We ran r2SCAN on phosphorus at the Σ27 (115)[1-10] symmetric tilt boundary in face-centered cubic copper (one solute atom per 1.00 nm²) (remark: not checked against measurements) and found that its solute energy at the fracture surface, left in place after cleavage, relative to substitutional solution in bulk Cu (negative = segregates) is -0.97 eV.